| compound | space group | system | functional | remark | result |
|---|---|---|---|---|---|
| BaMg6Ge2 | P4/mmm | - | r2SCAN meta-GGA | - | ρ 3.30 g/cc; energy relative to competing phases 42 meV/atom; cohesive energy 2.52 eV atom⁻¹; density of states at the Fermi energy 0.25 per eV per atom |
| Ti4WC5 | R-3m | - | r2SCAN+rVV10 | - | volume per atom 10.1 Å^3/atom |
| Cu16Cd8Sn7ReTe16S16 | Fmm2 | - | r2SCAN+rVV10 | - | K0 62 GPa |
| CaCu5-type YCu5 | P6/mmm | (21-31) surface plane | r2SCAN meta-GGA | - | surface energy 1.59 J m⁻² |
| LiCuTe | P4/nmm | - | r2SCAN+rVV10 | - | heat of formation -0.58 eV atom⁻¹ |
| Fe-Co compound Fe8Co | I4/mmm | (310) surface plane | r2SCAN meta-GGA | - | E_vac − EF 4.00 eV |
| Bi4RhGe5O18 | Pm | - | r2SCAN meta-GGA | - | heat of formation -1.46 eV atom⁻¹ |
| manganese cobalt boride (Mn2CoB2) | Cmmm | - | r2SCAN meta-GGA | - | energy cost of the most favourable interchange of two atoms of different species 1.53 eV |
| sodium thorium chloride (Na2ThCl6) | P42/mnm | - | derived from HSE06, and from the study of self-trapping (r2SCAN, with the carrier's self-interaction removed), with any spin-orbit correction | - | theoretical self-trapped electron level above the VBM (any SOC correction included in the gap) 4.36 eV |
| molybdenum carbide (Mo5C2) | C2/c | C self-interstitial | r2SCAN meta-GGA | - | E_bind (single C interstitial) 0.30 eV; change in cell volume induced by one extra carbon atom 5.4 Å3; change in total magnetization of the cell upon insertion of one C atom 0.00 μB |
| Bi2FeO6 | P321 | (01-11) surface | r2SCAN+U+rVV10 | - | surface energy 0.85 J m⁻² |
| TaPd12In3 | Cmmm | - | r2SCAN meta-GGA | - | volume per atom 15.8 Å^3/atom |
| strontium gallium oxide (Sr3Ga2O6) | I4/mmm | - | HSE06 hybrid DFT | - | heat of formation -2.46 eV atom⁻¹ |
| half-Heusler LiAlSi | - | - | G0W0@r2SCAN | - | offset of the lowest direct bandgap above the fundamental bandgap in one-shot GW before excitonic corrections 1.77 eV |
| MgSi2B2O8 | P-1 | - | HSE06 hybrid DFT | - | theoretical smallest valence-to-conduction band separation at the same k-point 6.69 eV |
| SiTeS | P21/c | Ni interstitial | the study of a defect (r2SCAN+rVV10, against HSE06's band edges) | - | formation energy of the defect with the Fermi level at mid-gap, under growth conditions that favour it 1.05 eV; interstitial formation energy at mid-gap (elemental reference) 0.32 eV |
| AgCuZnGeTe4 | I-4 | (110) surface plane | the study of adsorption in HSE06 (starting from r2SCAN's structures) | at this coverage | ΔE_H* (HSE06) 0.52 eV |
| Cd2Si2As3P | C2 | - | HSE06 hybrid DFT | - | theoretical smallest valence-to-conduction band separation at the same k-point 1.74 eV |
| Y-Pd-Ga compound YPd2Ga | Pnma | (101) surface plane | r2SCAN meta-GGA | on (101), S next to Y, H to Pd | DFT-r2SCAN reaction barrier for H2S dissociation from the adsorbed molecular precursor 0.02 eV; r2SCAN transition-state energy for H2S dissociation -0.863 eV |
| V20BeSi4C7 | Cmm2 | (100) surface plane | r2SCAN meta-GGA | - | surface energy 3.09 J m⁻² |
| zinc aluminum sulfide (Zn5Al2S8) | I-4m2 | - | r2SCAN meta-GGA | - | heat of formation -1.06 eV atom⁻¹ |
| lithium nickel tin oxide (Li2NiSnO4) | P2/m | - | r2SCAN+U | - | surface V_O formation energy 3.04 eV |
| pyrite-type iridium dioxide | - | - | r2SCAN meta-GGA | with spin-orbit coupling | energy relative to competing phases 91 meV/atom |
| scandium niobium oxide (Sc11Nb3O24) | P1 | - | HSE06 hybrid DFT | - | theoretical smallest valence-to-conduction band separation at the same k-point 4.84 eV; bandgap calculated with spin–orbit coupling (SOC) 4.80 eV |